Simulation summary

When the (010) surface of Ca2AgCu2 (C2/c) (11.1 Å film) is calculated with r2SCAN+D3(BJ), the surface energy is 1.1 J/m2.
We ran PBEsol on the (0001) surface of NiCu2 (P-3m1) (18.4 Å film) and found that its surface energy is 1.7 J/m2.
We ran N12 on the (101) surface of MnFe2Al3 (P4/mmm) (5.4 Å film) (remark: doubtful: it includes the strain energy of another functional's geometry) and found that its surface energy is 2.7 J/m2.
When a half-Heusler ScPtSn(110) slab (11.2 Å film) is calculated with PET-OMat-S (machine-learned potential), the surface energy is 1.1 J/m2.
When the (100) surface of LaRuGe (P4/nmm) (17.2 Å film) is calculated with LDA (remark: doubtful: it includes the strain energy of another functional's geometry), the surface energy is 1.4 J/m2.
We ran PET-MAD-S 1.6 (machine-learned potential) on the (11-20) facet of SrMg2F6 (strontium magnesium fluoride) (#162) (10.5 Å film) and found that its surface energy is 0.8 J/m2.
When the (11-20) facet of HfZrN (hafnium zirconium nitride) (#156) (14.5 Å film) is calculated with PET-OMat-S (machine-learned potential), the surface energy is 1.9 J/m2.
When the (100) facet of Sr2BeP2 (strontium beryllium phosphide) (#36) (5.9 Å film) is calculated with PET-OMAD-S (machine-learned potential), the surface energy is 0.9 J/m2.
When an intermetallic FePt5Zn4(110) slab (#123) (6.0 Å film) is calculated with r2SCAN+rVV10, the surface energy is 2.2 J/m2.
We ran HSE06 on the (101) facet of YScAs (yttrium scandium arsenide) (#129) (3.6 Å film) (remark: doubtful: it includes the strain energy of another functional's geometry) and found that its surface energy is 1.1 J/m2.
When an intermetallic CoNi5(001) slab (#10) (12.0 Å film) is calculated with r2SCAN (remark: doubtful: it includes the strain energy of another functional's geometry), the surface energy is 2.0 J/m2.
When the (110) facet of MgZnS2 (magnesium zinc sulfide) (#122) (7.8 Å film) is calculated with r2SCAN+D4, the surface energy is 0.7 J/m2.
We ran WC on the (0001) facet of In2Te (indium telluride) (#164) (22.1 Å film) (remark: doubtful: it includes the strain energy of another functional's geometry) and found that its surface energy is 0.4 J/m2.
We ran N12 on an intermetallic La2Zn2In(100) slab (#127) (14.4 Å film) (remark: doubtful: it includes the strain energy of another functional's geometry) and found that its surface energy is 1.0 J/m2.
When a Zn3SSe2(010) slab (#9) (5.9 Å film) is calculated with Stillinger-Weber (force field), the surface energy is 1.0 J/m2.
We ran PBEsol on the (11-20) surface of Nb4C2SiGe (P-6m2) (8.0 Å film) and found that its surface energy is 2.7 J/m2.
We ran HSE06 on the (100) surface of Ti5In2Bi (I4/mmm) (10.4 Å film) (remark: doubtful: it includes the strain energy of another functional's geometry) and found that its surface energy is 1.4 J/m2.
When an intermetallic TaW3Mo4(100) slab (#71) (7.9 Å film) is calculated with HISS (remark: doubtful: it includes the strain energy of another functional's geometry), the surface energy is 4.3 J/m2.
We ran PBEsol on the (11-20) facet of BaNbRhO6 (barium niobium rhodium oxide) (#149) (7.9 Å film) and found that its surface energy is 0.5 J/m2.
We ran HISS on the (11-20) facet of Hf3O (hafnium oxide) (#182) (8.3 Å film) (remark: doubtful: it includes the strain energy of another functional's geometry) and found that its surface energy is 2.8 J/m2.
We ran r2SCAN on an intermetallic Ti2Mo5(0001) slab (#166) (19.1 Å film) and found that its surface energy is 3.4 J/m2.
When an intermetallic V5Mo2(100) slab (#12) (9.0 Å film) is calculated with vdW-DF2 (remark: doubtful: it includes the strain energy of another functional's geometry), the surface energy is 2.5 J/m2.
When the (100) surface of ZrSe2 (Pca21) (6.7 Å film) is calculated with r2SCAN, the surface energy is 0.8 J/m2.
We ran PBEsol on the (010) facet of In2S3 (indium sulphide) (#70) (8.0 Å film) and found that its surface energy is 0.3 J/m2.